Hf4CN2 [P1] by BEEF-vdW → average DOS within approximately ±0.4 eV of the Fermi level 0.297 states/eV per atom
AlMo4Nb2Ti [R-3m], neutral Al-on-Nb antisite, cell size N_atoms = 32 by PBEsol → average DOS within approximately ±0.4 eV of the Fermi level 0.936 states/eV per atom
Al6RuSi2(10-10) [P-62m], 11.7 Å thin film by r2SCAN → theoretical band gap 0.00 eV
Au6HfIn [C2/m], neutral missing Au atom (next to 8 Au, 1 Hf and 3 In), 32-site supercell, all Δμ = 0 relative to the elemental phases by PET-OMat-S (machine-learned potential) → defect formation energy 0.31 eV
La2GeMoO8 [I-4], neutral Ge vacancy, 48-atom cell by r2SCAN → theoretical largest energy gap near the Fermi level 1.138 eV, theoretical energy gap between occupied and unoccupied states 1.138 eV
MoTe2, 2D form by r2SCAN → lattice parameter along the a axis 3.562 Å, z_max − z_min of the atomic positions 3.578 Å
TiNbCN [I41md], (110) surface, 6.1 Å film by BEEF-vdW (remark: doubtful: it includes the strain energy of another functional's geometry) → γ_surf 2.94 J m-2
BaCu2Al3 [P6/mmm], neutral Al interstitial, 36-atom cell, from the pure elements by PET-OMat-S (machine-learned potential) (remark: doubtful: a label or description may not fit the structure that was computed) → defect formation energy 1.67 eV